First-principles data

When monoclinic FeCoCs2O6 (space group P21/m) is calculated with r²SCAN+U (remark: the magnetic order is undecided), the largest atomic moment is 1.89 μB, the magnetisation is 0.31 T and the lead of parallel spins over the best other order is 0.0 meV per magnetic atom.
When monoclinic FeAg3O4 (space group C2/m) is calculated with r²SCAN+U, the largest atomic moment is 4.00 μB, the magnetisation is 0.00 T and the lead of parallel spins over the best other order is -11.5 meV per magnetic atom.
We ran r²SCAN+U+rVV10 on orthorhombic NaMn2O4H (space group Cmc21) and found that its largest atomic moment is 3.32 μB, its magnetisation is 0.00 T and its lead of parallel spins over the best other order is -78 meV per magnetic atom.
We ran r2SCAN meta-GGA on rhombohedral Ga3Mn2La3O12 (space group R3) (remark: the magnetic order is undecided) and found that its largest atomic moment is 4.24 μB, its magnetisation is 0.10 T and its lead of parallel spins over the best other order is -19 meV per magnetic atom.
We ran r2SCAN meta-GGA on triclinic PdFeLi2O4 (space group P-1) and found that its largest atomic moment is 3.88 μB, its magnetisation is 0.00 T and its lead of parallel spins over the best other order is -24 meV per magnetic atom.
When monoclinic Fe2BaSeS3 (space group Cm) is calculated with r2SCAN meta-GGA, the largest atomic moment is 3.18 μB and the magnetisation is 0.00 T.
We ran r2SCAN meta-GGA on rhombohedral PtFe8 (space group R-3) and found that its largest atomic moment is 2.86 μB, its magnetisation is 2.37 T, its size of the spin polarisation at Fermi level is 46 % and its lead of parallel spins over the best other order is 237 meV per magnetic atom.
We ran r²SCAN+rVV10 on monoclinic RuCuLiF6 (space group C2) and found that its largest atomic moment is 0.76 μB, its magnetisation is 0.24 T and its lead of parallel spins over the best other order is 7 meV per magnetic atom.
When CsNiO2 (space group C2/c) is calculated with r²SCAN+U, the largest atomic moment is 1.75 μB, the magnetisation is 0.00 T and the lead of parallel spins over the best other order is -63 meV per magnetic atom.
When monoclinic Sr3N2Te (space group P21/m) is calculated with r2SCAN meta-GGA, the largest atomic moment is 0.12 μB, the magnetisation is 0.00 T, the size of the spin polarisation at Fermi level is 96 % and the lead of parallel spins over the best other order is 17 meV per magnetic atom.
When orthorhombic CoLi3O4 (space group Cmmm) is calculated with r²SCAN+U, the largest atomic moment is 1.38 μB, the magnetisation is 0.00 T and the lead of parallel spins over the best other order is -13 meV per magnetic atom.
When Cs2RbNiO3 (space group Amm2) is calculated with r2SCAN meta-GGA, the largest atomic moment is 1.67 μB, the magnetisation is 0.00 T and the lead of parallel spins over the best other order is -5 meV per magnetic atom.